Computed values

Task: estimate the HSE06 hybrid DFT result for the SrSiV2O8 (10-10) surface (P-3, #147) (13.8 Å film).
Answer: calculated direct band gap 4.600 eV

Q: What does r2SCAN meta-GGA give for CaMg4Sn3 (P4/mmm, #123)?
A: The heat of formation is -0.35 eV per atom.

Q: What does PET-MAD-S 1.6 (machine-learned potential) give for In3GaSb3As (Pm, #6)?
A: The heat of formation is -0.17 eV per atom.

Task: estimate the DFT (PBEsol) result for Na2SrCoO4 (I-4, #82) (remark: without LO-TO splitting).
Answer: highest Γ-point phonon frequency 696 cm⁻¹

Q: What does optB86b-vdW give for the MgHfIr2 (110) surface (P4/mmm, #123) (11.4 Å film) (remark: doubtful: it includes the strain energy of another functional's geometry)?
A: The E_surf is 2.29 J/m2.

Q: What does DFT (PBEsol) give for a Ge_Al (q = 0) center in Co2AlGe (Fm-3m, #225) (32-atom cell, from the pure elements)?
A: The E_form is 1.17 eV.

Q: What does DFT (PBEsol) give for the YNiAu (001) surface (P2_1/c, #14) (13.7 Å film)?
A: The calculated electronic band gap is 0.00 eV.

Task: estimate the HSE06 hybrid DFT result for SrMg5SeS5 (P1, #1).
Answer: heat of formation -1.60 eV per atom

Q: What does DFT (PBEsol) give for a v_Cr (q = 0) center in Ta2CrFe3 (R-3m, #166) (24-atom cell)?
A: The electronic density of states near the Fermi level (within about 0.4 eV) is 1.267 states/eV per atom, the spin polarization P close to the Fermi level is -8.93 %, the cell spin magnetic moment is 8.167 μ_B and the maximum local spin moment is 0.976 μ_B.

Task: estimate the WC result for ordered Ta0.75Nb0.25W (I4mm, #107) (remark: doubtful: it includes the strain energy of another functional's geometry).
Answer: heat of formation -0.07 eV per atom

Task: estimate the HSE06 hybrid DFT result for a Cd_Ag center (site 3 of 7) in Ag7Al3 (Pm, #6) (1 in 28) (remark: doubtful: it includes the strain energy of another functional's geometry).
Answer: substitutional energy -0.09 eV

Q: What does MACE-MPA-0 (machine-learned potential) give for InGa3Al2P6 (C2, #5)?
A: The wavenumber of the lowest-lying optical phonon at the Brillouin zone centre (negative if imaginary) is 81.36 cm⁻¹.

Q: What does WC give for the VMo4 (100) surface (C2/m, #12) (18.9 Å film) (remark: doubtful: it includes the strain energy of another functional's geometry)?
A: The E_surf is 3.18 J/m2.

Q: What does DFT (PBEsol) give for TaMoSi2C4 (P3m1, #156)?
A: The electronic density of states near the Fermi level (within about 0.4 eV) is 0.378 states/eV per atom.

Task: estimate the mBEEF result for Co6PdNi (P3m1, #156).
Answer: electronic density of states near the Fermi level (within about 0.4 eV) 0.807 states/eV per atom, spin polarization P close to the Fermi level -65.04 % and maximum local spin moment 1.960 μ_B

Task: estimate the optB88-vdW result for an In_As (q = 0) center (next to 4 Ga) in ordered In0.5Ga0.5As (Pmm2, #25) (24-atom cell, from the pure elements) (remark: doubtful: it includes the strain energy of another functional's geometry).
Answer: E_form 2.17 eV

Task: estimate the r2SCAN+D3(BJ) result for a neutral Cu vacancy in CaCu2Sb2O4Se2 (I4/mmm) (44-atom cell).
Answer: average outward displacement of the defect's nearest neighbors -0.051 Å and largest displacement magnitude among host-lattice atoms 0.104 Å

Q: What does r2SCAN meta-GGA give for Ga substituting for Si (8-fold site) in V3Ni4Si4 (Immm) (1 in 12) (remark: doubtful: it includes the strain energy of another functional's geometry)?
A: The substitutional energy is 0.36 eV.

Task: estimate the DFT (PBEsol) result for a Pt_Fe center in Co2FeAl (Fm-3m, #225) (1 in 8).
Answer: electronic density of states near the Fermi level (within about 0.4 eV) 0.506 states/eV per atom, spin polarization P close to the Fermi level -15.99 %, cell spin magnetic moment 37.87 μ_B and maximum local spin moment 2.749 μ_B

Q: What does SOGGA11 give for Cu4Rh2Al9 (R3, #146)?
A: The heat of formation is -0.55 eV per atom.

Task: estimate the HSE06 hybrid DFT result for a v_O (q = 0) center (next to 1 Ta and 1 Ti) in Sr4TaTi3O12 (Im-3m, #229) (40-atom cell).
Answer: electronic density of states near the Fermi level (within about 0.4 eV) 0.178 states/eV per atom

Task: estimate the DFT (PBEsol) result for a v_Sb (q = 0) center in Au2InSn2Sb (R3m, #160) (24-atom cell).
Answer: electronic density of states near the Fermi level (within about 0.4 eV) 0.423 states/eV per atom

Task: estimate the DFT (PBEsol) result for KRb3Li4Te4 (I4mm).
Answer: bulk modulus 20 GPa

Task: estimate the mBEEF result for a S_N center in Ga4NP2As (Pm, #6) (1 in 4) (remark: doubtful: it includes the strain energy of another functional's geometry).
Answer: substitutional energy -0.94 eV

Q: What does HSE06 hybrid DFT give for an Ag_Pt center (next to 10 Pt and 2 W) in WPt8 (I4/mmm, #139) (1 in 24)?
A: The substitutional energy is 0.68 eV.

Task: estimate the DFT-LDA result for the (11-20) surface of CdGaAsS (R3m) (12.1 Å film).
Answer: VBM depth below vacuum 5.60 eV

Task: estimate the HISS result for a B_Ga center (site 1 of 4) in InGa4AlP6 (C2, #5) (1 in 12).
Answer: calculated widest gap in the density of states around E_F 2.466 eV and calculated occupied-unoccupied gap 2.466 eV

Task: estimate the HSE12s result for AuAl (P-6m2).
Answer: electronic density of states near the Fermi level (within about 0.4 eV) 0.243 states/eV per atom

Q: What does r2SCAN meta-GGA give for the La4AuBr5 (010) surface (C2/m, #12) (8.1 Å film)?
A: The average nearest-neighbor distance ⟨d_NN⟩ is 2.953 Å, the film thickness measured between the outermost atomic centers is 6.825 Å and the min. internuclear distance is 2.831 Å.

Task: estimate the r2SCAN+D3(BJ)-ATM result for vanadium substituting for Ti in a sheet of HfTiSSe3 (1 in 6) (remark: doubtful: it includes the strain energy of another functional's geometry).
Answer: substitutional energy 1.71 eV

Q: What does HSE06 hybrid DFT give for the (110) surface of BaCrO4 (barium chromate(VI)) (I4_1/amd, #141) (5.6 Å film)?
A: The electron affinity is 3.46 eV.

Task: estimate the HSE06 hybrid DFT result for a S_N center (next to 3 Hf and 3 Zr) in Hf3Zr4TiN8 (R-3m, #166) (1 in 16) (remark: doubtful: it includes the strain energy of another functional's geometry).
Answer: substitutional energy 2.97 eV